Simulation summary

1. CaMgN2H2 (P3m1): r²SCAN enthalpy of formation -0.68 eV atom⁻¹
2. Na-Ra-Au compound NaRaAu (Cmcm): r²SCAN magnetic moment per atom 0.00 Bohr magnetons per atom
3. PbSnF4 (lead tin fluoride) (Aem2): r2SCAN, of the electrons alone, at long wavelengths optical birefringence 0.084, optical refractive index 1.897
4. half-Heusler MgNiBi (F-43m): r²SCAN mass per unit volume 8.14 g/cc, decomposition energy (negative if stable) -22 meV atom⁻¹, atomization energy per atom 3.09 eV atom⁻¹, density of states at the Fermi energy 0.48 per eV per atom
5. LiMgPd2Sb2 (lithium magnesium palladium antimonide) (P-4m2): r²SCAN enthalpy of formation -0.61 eV atom⁻¹
6. δ′-Ti2N (I41/amd): r²SCAN bulk resistivity at room temperature 38.1 μΩ·cm
7. Sb2Te3 (R3m), start: HSE06: GW (G₀W₀@HSE06) theoretical Eg 0.16 eV; vs measured: Sb2Te3 (rhombohedral, R-3m): band gap = 0.3 eV
8. Sr2SnSe3 (Imm2): at 0 K, r2SCAN+rVV10 largest linear electro-optic coefficient at constant strain 24.94 pm/V, n³r^S in the optimum orientation 549.2 pm/V, maximum clamped n³r/ε (ε along the applied field) 32.76 pm/V
9. Lu2NH2 (P-3m1): r²SCAN mass per unit volume 10.71 g/cc, decomposition energy (negative if stable) 13 meV atom⁻¹, atomization energy per atom 4.89 eV atom⁻¹, density of states at the Fermi energy 0.26 per eV per atom
10. CuZn3RhO5 (copper zinc rhodium oxide) (P3m1): r²SCAN mass per unit volume 6.23 g/cc, decomposition energy (negative if stable) 19 meV atom⁻¹, atomization energy per atom 4.08 eV atom⁻¹
11. Sr2SnO4 (Cmce): r²SCAN volume 14.9 A^3/atom
12. CsHBr2 (Pnma): r2SCAN+rVV10 enthalpy of formation -1.20 eV atom⁻¹
13. LaIn3O6 (lanthanum indium oxide) (R3): a calculation of effective masses (r2SCAN on HSE06's structure, without spin-orbit coupling) average effective mass of holes 3.34 mₑ, m*_DOS,e 0.29 mₑ, electron effective mass in the lightest direction 0.29 mₑ, electron effective mass in the heaviest direction 0.31 mₑ, splitting between the lowest and next conduction bands at the conduction band minimum 3.10 eV, hole density-of-states effective mass 12.31 mₑ
14. Cs3AsO4 (Imm2): r²SCAN magnetic moment per atom 0.00 Bohr magnetons per atom
15. As3P (R3m): r²SCAN flat-surface solar absorptance 59 %, plasmonic FOM (−Re ε/Im ε) at 633 nm 0.00, reflectance (633 nm) 40 %, luminous transmittance in daylight (10 nm film) 32 %, ΔR between polarizations at 633 nm 6 points, imaginary part of the interband dielectric function averaged over 800–2500 nm 8.5
16. Ac2MgTiO6 (actinium magnesium titanium oxide) (P2_1/m): r²SCAN total (electronic + ionic) dielectric constant 70.7